First-principles data

| Formula | Space group | System | Theory | Adsorption energy of F by r2SCAN [eV] |
|---|---|---|---|---|
| triclinic Zr₁₂Au₄C₉Bi₆(001) slab | P1 | - | r2SCAN | 0.08 |
| Pd3Cu2 | P4/mmm | (105) surface | r2SCAN | -0.08 |